{"formula": "Si(111) with a full monolayer of H in on-top sites", "case": "band of the antisymmetric deformation of CH3 bonded to N (mixed with the umbrella of CH3 bonded to N; the lower in wavenumber of 2 such; 3 modes per cell) at the reacting site after the step Si-H* + Hf(NEtMe)4 → Si-Hf(NEtMe)3* + HNEtMe, 1.2 nm² supercell", "xc": "rev-vdW-DF2", "remark": "the product may have lower forms", "intensity-weighted harmonic frequency ΣI_iω_i/ΣI_i [cm^-1]": 1397}
{"formula": "bixbyite-phase In₂O₃ (111) surface after fluorination (3.4 × 10¹⁴ bridging F atoms/cm²)", "case": "surface In atom (bonded to 3 O and 3 F; 1.5 Å below the surface's top heavy atom)", "xc": "r2SCAN ΔSCF on r2SCAN+rVV10 geometries", "remark": "its lab check passed, but had no case like this; its calibration, in a metal, may not carry over", "In 3d5/2 XPS binding energy on the vacuum scale with single-line experimental calibration [eV]": 450.74}
{"formula": "outward H diffusion at Rh(100)", "case": "1.7 × 10¹⁴ H atoms/cm², from the preferred site 2.15–4.3 Å deep to the preferred subsurface site in the top 2.15 Å, tunneling not included", "xc": "BEEF-vdW + harmonic transition-state theory on rescaled rev-vdW-DF2 geometries and vibrations", "base-10 logarithm of the rate constant in s⁻¹ at 200 °C": 7.6, "base-10 logarithm of the rate constant in s⁻¹ at 300 °C": 8.5, "base-10 logarithm of the rate constant in s⁻¹ at 400 °C": 9.1}
{"formula": "amorphous indium gallium oxide with an atomic In:Ga ratio of 3:1", "case": "54 In atoms, quenched sample no. 2, free of defects", "xc": "HSE06 on r2SCAN geometries", "remark": "such values missed their lab check, which had only other elements; a learned potential made the glass", "average absolute nuclear quadrupole coupling constant C_Q of ¹¹⁵In across all sites [MHz]": 231, "mean abs(C_Q) of ¹¹⁵In (20 sites, In–O CN = 5) [MHz]": 248, "mean abs(C_Q) of ¹¹⁵In (31 sites, In–O CN = 6) [MHz]": 209}
{"formula": "clean TiN(100)", "case": "bis(cyclopentadienyl)dihydridomolybdenum adsorbed on a full inhibitor layer of acetic acid (bound by AcOH → C2H3O2* + ½ H2; 5.6 per nm²), 1.78 nm² surface unit cell", "xc": "r2SCAN+rVV10", "remark": "not checked against measurements", "adsorption energy for molecular (undissociated) adsorption, negative if favorable [eV]": -0.55}
{"formula": "gaseous RuOCl3⁻", "case": "singlet, anion of: trichlorooxoruthenium", "xc": "PBE0-D3(BJ)//ωB97X-D3(BJ)", "electronic energy of the triplet state with respect to the singlet state [eV]": 0.44}
{"formula": "Zr4Al3", "sg": "P6/mmm", "case": "Al vacancy", "xc": "PBEsol + transition-state theory with r2SCAN vibrations", "remark": "the same calculation in r2SCAN missed its lab check on diffusion in compounds", "log10 of the defect diffusivity in the basal plane in cm²/s at 300 °C": -11.0}
{"formula": "α-cristobalite SiO₂ (101) with silanol number αOH = 4.9 nm⁻² (single silanols)", "case": "S atom (in a molecule with no bond to the surface; bonded to H and C; accepting an H bond from O) of intact adsorbed HexSH, θ = 0.61 nm⁻²", "xc": "PBEsol ΔSCF on r2SCAN+rVV10 geometries", "remark": "its lab check passed, but had no case like this", "S 2p3/2 core-electron binding energy (CEBE) from the adsorbate-free substrate's vacuum level on a scale anchored to one measured line [eV]": 168.80}
{"formula": "iridium monosilicide", "sg": "No. 62", "case": "hydrogen trapped by the iridium vacancy, hydrogen with 1 Ir and 1 Si in its coordination shell", "xc": "r2SCAN", "remark": "not checked against measurements", "binding energy of interstitial hydrogen to the vacancy excluding ZPE (positive for attraction) [eV]": 0.72, "interstitial H–vacancy binding energy including zero-point energy (positive = attractive) [eV]": 0.67}
{"formula": "baddeleyite-type hafnium dioxide", "case": "molybdenum atom occupying a hafnium lattice site (Mo_Hf), total magnetization (μB): 0 for q = +2, 1 for q = +1", "xc": "HISS + one-dimensional multiphonon theory with HSE06 coupling", "remark": "the host also self-traps holes; other routes probably dominate; depends on where the coupling is taken; such values missed their lab check badly, and real capture can be far faster", "σp(T = 300 K) for direct multiphonon capture of a hole at a defect of charge +1 [cm²]": 2.6e-23}
{"formula": "SrAg2Ge2", "sg": "I4/mmm", "case": "averaged over orientations, single crystal with fully diffuse surfaces", "xc": "RPBE + a Boltzmann size-effect model", "remark": "not checked against measurements; its bulk resistivity comes from a calculation that missed its lab check", "thin-film resistivity at 295 K and 5 nm thickness [μΩ-cm]": 32.8, "thin-film resistivity at 295 K and 10 nm thickness [μΩ-cm]": 24.8, "thin-film resistivity at 295 K and 20 nm thickness [μΩ-cm]": 20.4, "thin-film resistivity at 295 K and 50 nm thickness [μΩ-cm]": 17.8}
{"formula": "copper", "sg": "No. 225", "case": "B_i–S_Cu defect pair, 108-site supercell, pair separation 4.05 Å, 1 common host neighbor, B coordinated by 6 Cu", "xc": "r2SCAN", "displacement of S from the ideal lattice site [angstrom]": 0.14}
{"formula": "amorphous Si3N4 with 4.3 NH2 and 4.3 NH per nm²", "case": "reaction [C4H10O3Si]H* + Ru(EtCp)2 → [C4H10O3Si]Ru(EtCp)* + EtCpH (Ru(EtCp)2 = bis(ethylcyclopentadienyl)ruthenium) at a full inhibitor layer of butyltrihydroxysilane (bound by Si(nBu)(OH)3 + NH2* → SiC4H11O3* + NH3; 3.4 per nm²), 1.16 nm² cell, gas at 10 Pa", "xc": "transition-state theory on r2SCAN+rVV10", "remark": "not checked against measurements; its edge-sharing tetrahedra may be unusually reactive; one patch of a glass that a learned potential made; the slab has a lower form; with estimated vibrations", "log10 k_des (k_des in s⁻¹) for the gaseous product at 250 °C": 7.7, "log10 γ (γ = reaction probability per collision) at 250 °C": -25.9}
{"formula": "Al1 Re2", "sg": "No. 139", "case": "O substituting for Al in an off-center position", "xc": "r2SCAN", "remark": "not checked against measurements", "relative formation energy of O (most stable site = 0) under extreme Re-rich conditions, at which a native defect forms at no energy cost [eV]": 0.54, "relative formation energy of O (most stable site = 0) under extreme Al-rich conditions, at which a native defect forms at no energy cost [eV]": 2.36, "ΔEf relative to the most stable O site (midpoint chemical potentials) [eV]": 1.45}
{"formula": "surface reaction SiHCH₃_ads → CH₃_ads + SiH_ads on NiSi₂(111), Si termination", "xc": "optB88-vdW//rev-vdW-DF2", "remark": "not checked against measurements", "energy change of the surface reaction, each species adsorbed on its own [eV]": -0.26}
{"formula": "YF3(010)", "case": "reaction Y* + F* + Sn(acac)2(g) → Y(acac)* + SnF(acac)(g) at a top Y atom (originally bonded to 8 F), 1.66 nm² cell", "xc": "HSE06-D3(BJ)//r2SCAN+rVV10", "remark": "not checked against measurements", "ΔE of ligand uptake [eV]": -0.39}
{"formula": "gas-phase abstraction pathway from ZrF₄ + H to ZrF₃ + HF", "xc": "transition-state theory with Eckart tunneling on ωB97M-V//ωB97X-D3(BJ)", "remark": "not checked against measurements", "log10 k at 100 °C (high-pressure limit, k in cm³ molecule⁻¹ s⁻¹)": -23.1, "log10 k at 200 °C (high-pressure limit, k in cm³ molecule⁻¹ s⁻¹)": -20.3, "log10 k at 300 °C (high-pressure limit, k in cm³ molecule⁻¹ s⁻¹)": -18.5, "log10 k at 400 °C (high-pressure limit, k in cm³ molecule⁻¹ s⁻¹)": -17.2}
{"formula": "gas-phase reaction GeMe3(OH) → GeMe2(OH) + Me", "xc": "ωB97M(2)//PBE0-D3(BJ)", "ΔH_diss(298 K) of the bond [kJ mol⁻¹]": 341.0}
{"formula": "gaseous Ru(cod)(CO)", "case": "name: carbonyl(1,5-cyclooctadiene)ruthenium", "xc": "ωB97X-D3(BJ)", "Ru Hirshfeld charge [e]": 0.30, "Hirshfeld charge on the 1,5-cyclooctadiene ligand [e]": -0.18, "Hirshfeld fragment charge of CO [e]": -0.12}
{"formula": "amorphous oxide with a metal composition of In:Ga:Zn = 1:1:4", "case": "O atom (bonded to 4 Zn at 1.90 to 2.07 Å), quenched sample no. 2, free of defects", "xc": "LAK on r2SCAN geometries", "remark": "such values missed their lab check; a learned potential made the glass", "¹⁷O quadrupole coupling C_Q (eQV_zz/h) [MHz]": -1.52}
{"formula": "amorphous Al₂O₃ with 7.2 OH/nm²", "case": "reaction O-H* + Hf(MeCp)2Me2 → O-Hf(MeCp)2Me* + CH4 (Hf(MeCp)2Me2 = dimethylbis(methylcyclopentadienyl)hafnium), cell footprint 2.22 nm², gas pressure set to 10 Pa", "xc": "transition-state theory on HSE06-D3(BJ)//r2SCAN+rVV10", "remark": "r2SCAN+rVV10 missed its lab check on sticking probabilities; includes a surface proton's move; one patch of a glass that a learned potential made; the slab has a lower form", "log₁₀ of the net reaction rate per surface site (s⁻¹) at 150 °C, side reactions ignored": 4.1, "log₁₀ of the net reaction rate per surface site (s⁻¹) at 250 °C, side reactions ignored": 4.0, "log₁₀ of the net reaction rate per surface site (s⁻¹) at 350 °C, side reactions ignored": 3.4, "log₁₀ of the net reaction rate per surface site (s⁻¹) at 450 °C, side reactions ignored": 2.6}
{"formula": "CHCO* → CHC* + O* on Ru(0001) precovered with 11.8 O/nm²", "case": "1.02 nm² surface supercell", "xc": "harmonic transition-state theory on r2SCAN+rVV10//rev-vdW-DF2", "remark": "the same calculation in rev-vdW-DF2 missed its lab check on clean surfaces' barriers", "log10 of the reverse rate coefficient in s⁻¹ per surface site at 300 °C, for unit coverages of the reacting species": -3.6}
{"formula": "molybdenum", "sg": "No. 229", "case": "P replacing Mo at the peak of the γ-surface path for a 1/2[1-11] displacement on (110)", "xc": "RPBE on r2SCAN geometries", "remark": "not checked against measurements; the reference site may not be converged", "E_seg at the site nearest the fault plane, negative for binding [eV]": -0.914}
{"formula": "the gas-phase dissociation CH3Cl → CH3 + Cl", "xc": "r2SCAN-D4//ωB97X-D3(BJ)", "remark": "not checked against measurements", "BDE(0 K) [eV]": 3.39}